{"formula": "TiCu", "sg": "P-6m2", "case": "at 3 GPa", "xc": "WC", "density of states N(E) averaged over approximately EF ± 0.2 eV [states/eV per atom]": 1.115, "avg. Fermi velocity vF [10⁵ m/s]": 2.829}
{"formula": "SnSiTe", "sg": "P4/nmm", "case": "+2.4% (001) biaxial strain, out-of-plane dimension fixed", "xc": "PBEsol", "density of states N(E) averaged over approximately EF ± 0.2 eV [states/eV per atom]": 0.437}
{"formula": "fluorite-type CoSi2", "sg": "Fm-3m", "xc": "PBE", "density of states N(E) averaged over approximately EF ± 0.2 eV [states/eV per atom]": 0.333, "avg. Fermi velocity vF [10⁵ m/s]": 7.628}
{"formula": "Na2NbOsO6", "sg": "R-3", "xc": "PBE", "density of states N(E) averaged over approximately EF ± 0.2 eV [states/eV per atom]": 0.415}
{"formula": "Ba2BiTaO6", "sg": "P4/mmm", "xc": "r2SCAN+rVV10", "density of states N(E) averaged over approximately EF ± 0.2 eV [states/eV per atom]": 0.087}
{"formula": "TaSSe", "case": "sheet", "xc": "PBEsol", "density of states N(E) averaged over approximately EF ± 0.2 eV [states/eV per atom]": 0.789}
{"formula": "Ni2Cu2Al", "sg": "I4/mmm", "xc": "WC", "density of states N(E) averaged over approximately EF ± 0.2 eV [states/eV per atom]": 0.470}
{"formula": "CuS2", "sg": "Pnnm", "case": "+0.5% uniaxial strain parallel to [100]", "xc": "PBE", "density of states N(E) averaged over approximately EF ± 0.2 eV [states/eV per atom]": 0.445, "total energy per atom referenced to zero strain [meV per atom]": 0.091, "uniaxial stress (tension positive) [GPa]": 0.466}